Computed values

formula & space group & functional & bulk modulus [GPa] \\
\hline
NdNiSn & Pnma & r²SCAN & 85 \\
Mg$_2$Rh$_3$Si & Cmmm & r²SCAN & 161 \\
löllingite (FeAs$_2$) & - & r²SCAN & 150 \\
Zn$_2$CrN$_3$ & Cmc2$_1$ & r²SCAN & 172 \\
CaAl2Si2-type BaMg2As2 & P-3m1 & r²SCAN+rVV10 & 51 \\
Th2Zn17-type Sm2Fe15Al2 & R-3m & r²SCAN & 122 \\
NiPdGe2 & P21/m & r²SCAN & 144 \\
Ba$_4$Mg(CN$_2$)$_4$F$_2$ & P2$_1$/c & r²SCAN & 68 \\